DFT results

| Compound | System | Theory | Remark | Result |
|---|---|---|---|---|
| bare m-HfO2(-111) surface with HCl added (3.1 per nm²) | recoil ejection of HfCl from the surface, 25.35 eV recoil of HfCl as a whole along the outward surface normal, 5 Hf-O bonds to the surface, Hf 2.47 Å below the highest atom, 1.31 nm² cell, 0 K, single trajectory, departing fragment = kicked atoms plus any ligands still attached, minus any atoms that broke away | r²SCAN molecular dynamics | - | peak force opposing the fragment's departure 7.39 eV/Å; rise of the leaving fragment at the point of greatest force pulling it back 2.04 angstrom |
| hydroxylated α-Al2O3(0001), with 15.3 bridging OH per nm² | surface O atom (bonded to 2 Al, and to Si of the adsorbate; level with the adsorbate-free surface's top heavy atom; one of 2 alike) beside the adsorbed product of the step O-H* + O-SiHCl2* → (O)2SiHCl* + HCl (earlier: SiHCl3 binds at O-H and loses Cl as HCl), coverage 0.73 per nm² | r²SCAN ΔSCF on r²SCAN+rVV10 geometries | its lab check passed, but had no case like this; the product may have lower forms | O 1s binding energy (referenced to the vacuum level of the adsorbate-free surface, calibrated to one measured line) 535.14 eV; XPS chemical shift of O 1s from the substrate component 0.90 eV; O 1s core-level shift excluding final-state screening, relative to the same line of the substrate 0.53 eV; final-state term of ΔE_B(O 1s) relative to the substrate peak 0.37 eV |